DFT results

## monoclinic HfO2 (space group P21/c), W on Hf's site next to a vacancy of O, charge +2, spin 1, on the O site with 3 Hf at a mean 2.08 Å, about C1 symmetry
DFT-HSE06 results
net spin on all the Hf atoms: 0.13 electrons
net spin on all the O atoms: 0.48 electrons
net spin on all the W atoms: 1.39 electrons

## zincblende ZnS(110) surface with one H2S adsorbed per surface Zn atom and 1/3 of the molecules dissociated to SH + H, band of the S-H stretch of hydrogen-bonded SH2 bonded to Zn (the higher in wavenumber of 2 such; one mode per cell) at the reacting site before the step S-H* + HfCl4 → S-HfCl3* + HCl, computational cell 1.2 nm² in area
rev-vdW-DF2 results
harmonic wavenumber: 2168 cm-1

## 1L-WS2, one impact of a neutral 5 eV Cl atom, normal incidence, on a line 0.49 Å from S at the top and 1.42 Å from W 1.6 Å below the top, slab at 0 K, depth measured down from the highest host atom, negative above it
r²SCAN molecular dynamics results
remark: one trajectory, not a mean
kinetic energy of the slab (at 1.3 fs): 0.00 eV
kinetic energy of the slab (at 13 fs): 0.00 eV
kinetic energy of the slab (at 24.4 fs): 0.00 eV
kinetic energy of the slab (at 36.1 fs): 0.10 eV
kinetic energy of the slab (at 44.6 fs): 1.26 eV
kinetic energy of the slab (at 70.2 fs): 1.87 eV

## diffusion of the O vacancy along the Σ5 (310)[001] symmetric tilt grain boundary in rock-salt MgO, charge state 0
DFT-HSE06 results
remark: the same calculation in r2SCAN missed its lab check; not relaxed in its magnetic state
migration barrier (along [001]): 3.03 eV
migration barrier (along [1-30]): 3.44 eV
migration barrier in the easiest direction minus the bulk's: -1.72 eV
migration barrier in the easiest direction minus the bulk's, plus the segregation energy: -2.32 eV

## cleavage of the Si–N bond of the silicon nitride cluster model SiF3-NHSiH3 by H3PO4 in aqueous solution, no extra explicit waters, [etchant] = 1 mol/L, by an associative mechanism
LC-ωPBE-D3(BJ)/SMD//B3LYP-D4 results
remark: this method missed its lab check; no saddle was found, so a constrained structure stands in for it
Gibbs energy of the first transition state relative to the separated reactants (Si-O forms, 25 °C): 30.2 kJ/mol

## Si dangling bond with two Si back bonds and one O back bond near the Si(001)/HfSiO4 interface after Cl addition, d = 0.6 Å into Si, interface 2: lower Si(001)/HfSiO4
DFT-HSE06 results
remark: one site in one model; shallow levels aren't counted; a lower structure may be missing
stable charge across the gap of Si: 0.00 e

## Y-doped 180° (010) domain wall (Y on the Hf site) in the polar orthorhombic Pca2_1 phase of Hf0.5Zr0.5O2, tetragonal pattern kept, polar layers in register, cations ordered in planes alternating along c, -1% biaxial strain across the polar axis, charge -1, defect at (0, 0, 0) of the non-polar parent cell, one defect per 53 Å² of wall, wall moving with O staying in its cation tetrahedron
PBEsol on r²SCAN+rVV10 geometries results
remark: not checked against measurements
barrier for the same area of wall without the defect: 0.080 eV

## corundum (Al2O3), Cl–Si complex (Cl(O)–Si(Al)), lowest formation energy configuration for each q
DFT-HSE06 results
remark: not checked against measurements
relaxation volume (charge -1, Fermi level at the valence band top): 22.5 Å³
relaxation volume (charge -1, Fermi level at the conduction band bottom): 14.3 Å³

## Al on P's site in free-standing monolayer phosphorene
r²SCAN+rVV10 results
remark: not checked against measurements
formation energy when neutral (from fcc Al and black P): 0.32 eV
formation energy when neutral (with P from the monolayer itself and the rest from the elements): 0.41 eV

## F2 on clean Cu(100), coverage 0.99 per nm², reacted: split into 2 × F (on Cu), 1 F-F bond opened
r²SCAN+rVV10 results
shortest bond from adsorbate F to surface Cu: 1.93 Å

## subsurface interstitial N in stepped Rh(211), 4 N adatoms per cell (5.6 nm⁻²), the most weakly bound one moved to its preferred subsurface site no deeper than 2.15 Å while the rest remain adsorbed
rev-vdW-DF2 results
height of N above the clean surface's top atoms: -0.55 Å
distance from N to the nearest Rh: 1.86 Å
distance from N to the nearest other N of the layer: 3.24 Å
Bader charge of N: -0.75 e

## Zn at the Σ5(001) twist GB in fcc Ir, solute coverage 1.35 atoms/nm²
DFT-r2SCAN results
remark: this method missed its lab check
segregation energy from its most stable site in bulk Ir (negative if bound) (most stable site): -0.33 eV

## alpha-quartz GeO2 (space group P3_121), N–Y complex (N(O)–Y(Ge)), charge 0, spin 1, about C1 symmetry, nucleus: Ge with 3 O at 1.74 Å and 1 N at 1.87 Å, 1.87 Å from the atom with the most spin
DD-PBE0 on HSE06 geometries results
remark: the isotropic part lacks core polarization
isotropic ⁷³Ge hyperfine coupling a: 22.1 MHz
axial ⁷³Ge hyperfine coupling b (A∥ = a + 2b): 0.66 MHz

## amorphous In-Ga-Zn oxide (In:Ga:Zn = 4:1:1), O atom (bonded to 3 In and 1 Zn at 2.06 to 2.24 Å), defect-free, quenched sample 7
LAK on r²SCAN geometries results
remark: such values missed their lab check; a learned potential made the glass
quadrupole coupling C_Q of ¹⁷O: -2.73 MHz

## cubic Y2O3 (space group Ia-3), Ge substituting for Y (Ge(Y)), yttrium site having 6 oxygen neighbours, mean distance 2.28 Å, excess of spin-up over spin-down worth 0 μB at charge +1 and 1 μB at charge 0
DD-r²SCAN results
remark: one charge is never the lowest (negative U); such values missed their lab check
vertical photoionization energy (electron release from charge 0): 4.51 eV

## P on the Si site at the Pnma NiSi(010)/bilayer graphene coincidence interface, most compressed Si lattice site, one substitutional solute per 1.13 nm² of interface, 4:21 surface-cell coincidence, 12.6° rotation between lattices, graphene strain 2.4% / 1%
r²SCAN+rVV10 results
remark: not checked against measurements; an idealized interface, with no sites tried inside the graphene
segregation energy from a substitutional site in bulk NiSi (negative if bound): -0.08 eV

## a-InGaZnO (In:Ga:Zn = 1:4:1), Ga atom (bonded to 5 O; to 6 O without the defect; 2.07 Å from the defect) at an O vacancy (charge +2; the missing O was bonded to 1 In and 3 Ga; nearest metals Ga at 2.1 Å, Ga at 2.2 Å, Ga at 2.3 Å, In at 2.5 Å and Ga at 3.1 Å)
DFT-r2SCAN results
remark: such values missed their lab check; a learned potential made the glass; includes a lasting rearrangement of the glass
quadrupole coupling C_Q of ⁷¹Ga: -16.8 MHz
field-gradient asymmetry η: 0.63

## α-cristobalite SiO2(101) with 4.9 single silanols per nm², reaction O-Co(iPr-amd)* + H2 → O-CoH* + HiPr-amd (co-reactant's ligand exchange; following O-H* + Co(iPr-amd)2 → O-Co(iPr-amd)* + HiPr-amd; the grafted Co is bonded to one O and one OH of the surface; iPr-amd = N,N'-diisopropylacetamidinato), 1.63 nm² cell
r²SCAN+rVV10 results
remark: not checked against measurements; the reference surface isn't in its lowest form; the reference surface relaxed to a lower form
adsorption energy before reaction (negative if bound): -0.06 eV
reaction energy (from the separated reactants to the separated products): 1.68 eV
reaction energy (from the separated reactants to the separated products, at the best site found): 1.47 eV
reaction energy (from the separated reactants to the adsorbed products, before desorption): -0.19 eV
desorption energy of the gaseous product: 1.86 eV

## bare α-MoO3(010), recoil ejection of O from the surface, kick along the outward normal to the O atom, which has 2 O-Mo bonds to the surface and lies 1.95 Å below the highest atom, 1.29 nm² cell at 0 K
r²SCAN+rVV10 on r²SCAN geometries results
remark: not checked against measurements
frozen-atom removal energy (to take neutral O far away with every atom frozen): 7.29 eV

## (2×1) Si(100) with Cl on every dimer atom, one each, etch step (*Si)2(*SiCl)GeCl + Cl(g) → (*Si)(*SiCl)GeCl2 + *Si• (Cl• breaking the Ge-Si back bond, from the Ge side; Ge in place of the reacting Si atom), periodic surface cell, 1.18 nm² in area
HSE06-D3(BJ)//r²SCAN+rVV10 with a ωB97M-V cluster correction results
remark: not checked against measurements; without the halogen atom's spin-orbit coupling
adsorption energy before reaction (negative if bound): -0.13 eV
reaction energy (from the separated reactants to the product): -0.99 eV

## O_i in low-density a-InGaZnO4 (ρ = 4.75 g/cm³), site whose relaxed geometry at charge 0 is a peroxide anion, cation neighbors In at 2.17 and 2.25 Å for one O, Zn at 2.09 Å and In at 2.16 Å for its partner
DFT-r2SCAN results
remark: a learned potential made the glass; not checked against measurements, and a related check on crystals missed; a single hole may be bound too weakly; one site in one model; includes a lasting rearrangement of the glass
effective correlation energy U: -0.48 eV

## β-Si3N4, Si–Ti complex (Si(N)–Ti(Si)), charge +3, spin 1, on the N site with 3 Si at a mean 1.74 Å, about Cs symmetry
r²SCAN on HSE06 geometries results
net spin on all the N atoms: 0.14 electrons
net spin on all the Si atoms: 0.16 electrons
net spin on all the Ti atoms: 1.69 electrons

## O vacancy near the SiO2 interface on the polar faces of 4H-SiC (model 3), distance 5.2 Å into a-SiO2 from interface 2 with C-face 4H-SiC (000-1), site with 2 nearest-neighbour Si, E_F at 4H-SiC VBM, referenced to O2 molecules
DFT-r2SCAN results
remark: one site in one model; not converged with the cell's size; not checked against measurements
formation energy (charge +2): 5.66 eV

## Hf-doped MgZnO2 (Pmc2₁) with 3.12% of the Zn sites replaced by Hf (6.6×10²⁰ cm⁻³), ordered alloy phase, periodic dopants in the neutral charge state, undoped r2SCAN lattice vectors, spin-orbit effects omitted
LAK on r²SCAN geometries results
remark: not checked against measurements; one dopant per cell can't show mixed charge states
number of free carriers per dopant in the host's bands: 0.00

## Si2H6 adsorbed on Si-terminated TaSi2(10-12) precovered with 7.9 CH3O per nm², 1.53 nm² cell
r²SCAN+rVV10//rev-vdW-DF2 results
remark: the same calculation in rev-vdW-DF2 missed its lab check on clean surfaces; the surface itself rearranges; the layer rearranges into a lower form than its reference; an adsorbed state may be short-lived; it may split as it lands; an adsorbate has partly split; the layer has a lower arrangement that the search missed; the search may have missed a lower arrangement of the layer; may include a further rebuilding of the surface; it binds differently on the clean surface
change in adsorption energy from the clean surface (positive if weaker): 1.30 eV

## the aqueous cleavage of the Sn-O bond of SnF3-OSi(OH)3 (a cluster model of a silicate of Sn) by HF2⁻, 3 further explicit waters, etchant at 1 mol/L, a path on which the metal first binds the new group
ωB97M-V/C-PCM//B3LYP-D4 results
remark: this method missed its lab check; the change with temperature is unreliable; the metal has fewer neighbors than in many solids, so may react far more easily than its film; the metal may hold too few waters; ωB97M-V's barriers on metals are below measured ones; forms with a further bridge, which can be much lower, were left out
log10 of the Eyring rate per bond in s⁻¹ (80 °C, 1 mol/L of etchant): 4.3

## gallium at the (10-12)[1-210] symmetric tilt grain boundary in hcp ruthenium, areal solute density 1/0.69 nm⁻²
DFT-r2SCAN results
remark: not checked against measurements
free-surface segregation energy from a substitutional site in bulk Ru (negative if bound) (solute at its most stable site on either fracture surface): -1.80 eV

## HfF4(100) with one added HfF4 unit, ligand transfer F* + Hhfac → hfac* + HF, which hands hfac to the added Hf atom (originally bonded to 6 F), periodic surface cell, 1.52 nm² in area
r²SCAN+rVV10 results
remark: not checked against measurements
energy of the most strongly bound state found (relative to the separated reactants): -1.57 eV

## metal-insulator-metal stack (amorphous HfO2, W(110) electrodes, O excess of 6.2 atoms/nm²), added O atom (bonded to 3 W at 2.03 to 2.08 Å; 1.3 Å outside the electrode's outer plane) at interstitial O (1.3 Å outside the electrode's outer plane) in a stack
LAK ΔSCF on r²SCAN geometries results
remark: atoms' shifts narrowly missed their lab check; one small model of the interface; the stack has a lower, rebuilt form; includes a wider rearrangement of the stack; the shift's zero is unsure by a few tenths of an eV
core-level O 1s binding-energy shift (relative to the mean line 3 to 5.5 Å from the metal in the amorphous HfO2 without the defect): -0.66 eV

## clean (10-10) facet of GaN, ordered monolayer of the phosphonic acid C11H26NO3P (R-PO(OH)2 → RPO3H* + H*, R = 11-aminoundecyl, H* on a surface anion), Γ = 3.04 molecules nm⁻², 1/cell
r²SCAN+rVV10 on rev-vdW-DF2 geometries results
remark: this kind of calculation missed its lab check; such changes were mostly too negative; protons moved, so the layer isn't quite the equation's product
change in work function on coating (the step in the vacuum level, with no band bending): -0.14 eV

## surface reaction SiCl3N(C(CH3)(NCH3))(CH3)(ads) → Me-amd(ads) + SiCl3(ads) on CoSi2(110) (Co/Si termination), Me-amd: N,N'-dimethylacetamidinate
harmonic transition-state theory on rev-vdW-DF2 results
remark: this method missed its lab check on barriers; the saddle is mainly another motion than the bond's breaking
log10 of the backward rate constant in s⁻¹ (300 °C, per site at unit coverages): -7.8
log10 of the reaction probability per collision from the gas (300 °C): -7.3

## hydroxylated monoclinic ZrO2(-111) surface with a bridging OH density of 4.5 nm⁻², reaction O-Zr(NEtMe)3* + OH → O-Zr(NEtMe)2(OH)* + NEtMe (ligand's substitution by a radical; following O-H* + Zr(NEtMe)4 → O-Zr(NEtMe)3* + HNEtMe; the grafted Zr is bonded to two O of the surface), slab model with a 1.33 nm² lateral cell
RPBE//r²SCAN+rVV10 results
remark: not checked against measurements
reaction energy (from the separated reactants to the separated products): -3.08 eV